Simulation summary

DFT (PBEsol) run on trigonal Ta5VC3 in P3m1, neutral tantalum-site vacancy (site 1 of 5), vs. pure elements, 36 atoms/cell finished: E_f = 5.39 eV
r2SCAN+D3(BJ) run on AgCuIn2Se4 in I-42m, (100) surface, 14.8 Å film finished: VBM depth below vacuum = 5.73 eV
HSEsol run on orthorhombic AgNO3 in P21212 finished: calculated direct band gap = 4.131 eV
BEEF-vdW run on HgZn5Se3Te3 in P3m1, neutral Te interstitial, 36-atom cell, from the pure elements (remark: doubtful: it includes the strain energy of another functional's geometry) finished: E_f = 2.59 eV
DSH run on rhombohedral Zn3In2Se6 in R3 finished: calculated maximum bandgap in the neighbourhood of the Fermi energy = 2.150 eV, calculated highest occupied to lowest unoccupied eigenvalue gap = 2.150 eV
hybrid DFT (HSE06) run on hexagonal TiCu2(10-10) surface in P63/mmc, thickness t = 4.2 Å finished: net magnetic moment μ = 0.43 μB/atom
r2SCAN+SOC run on orthorhombic MgScPt4Si2 in Amm2, neutral scandium on the platinum site (site 1 of 2), vs. pure elements, 24 atoms/cell (remark: doubtful: it includes the strain energy of another functional's geometry) finished: E_f = 0.95 eV
DFT (r2SCAN) run on Sc4C3 in I-43d, Fe substituting for Sc, 1 in 16 finished: total spin moment ms of the cell = 3.074 μ_B, largest atomic spin magnetic moment = 2.251 μ_B
r2SCAN+SOC run on trigonal RhPt4Pd7 in P-3m1, gold atom occupying a platinum lattice site (site 2 of 2), 25% Au-doped finished: electronic density of states near the Fermi level (within about 0.4 eV) = 1.436 states/eV per atom
DFT (LDA) run on In4Al4P5Sb3 in Pm, Ge substituting for P (site 4 of 5), 1 in 10 (remark: doubtful: it includes the strain energy of another functional's geometry) finished: substitution energy = 1.01 eV
hybrid DFT (HSE06) run on Am4AsP3 in Pm-3m finished: net magnetic moment μ = 3.00 μB/atom
HSE06+D3(BJ) run on monoclinic Sb3AsS6 in P21/m, nanosheet, 1 layer thick finished: electron affinity χ = 4.31 eV